Calculated properties

formula & symmetry & case & theory & remark & result \\
\hline
trigonal SrNbSbS$_{6}$ & P312 & - & DFT-LDA & doubtful & density of states within about 0.2 eV of the Fermi level 0.100 states/eV per atom \\
monoclinic Pb$_{10}$S$_{9}$Se & C2/m & - & HSE & - & computed band gap 0.9 eV \\
Co2PdFe & P21/m & - & DFT-LDA & - & density of states within about 0.2 eV of the Fermi level 1.123 states/eV per atom; spin polarisation near the Fermi level -62.08 %; largest spin moment on one atom 2.487 μB \\
TaNbN2 & Imm2 & - & SevenNet-l3i5 (machine-learned potential) & - & lowest optical phonon at the zone centre (negative if imaginary) 123.7 cm⁻¹ \\
MgSr2TeO6 & P4/mmm & at 6 GPa & HSE03 & - & computed smallest direct gap 0.632 eV \\
tetragonal CdZnS$_{2}$ & P$\bar{4}$m2 & - & PET-MAD-S 1.6 (machine-learned potential) & - & bulk modulus 67 GPa \\
tetragonal LiBiHf$_{2}$O$_{6}$ & P4/mmm & - & MACE-MPA-0 (machine-learned potential) & - & volume 14 Å³ per atom \\
tetragonal NaBaZrBiO$_{6}$ & P4/nmm & uniaxially strained by -1.5% along [110] & GGA-PBE & - & mean electron effective mass 0.38 electron masses \\